First-principles data

| Compound | Symmetry | Functional | Magnetic moment per atom [Bohr magnetons per atom] |
|---|---|---|---|
| MnIr3O8 | R-3m | rev-vdW-DF2 | 0.2 |
| TiSnVS6 | P-31c | r²SCAN+rVV10 | 0.1 |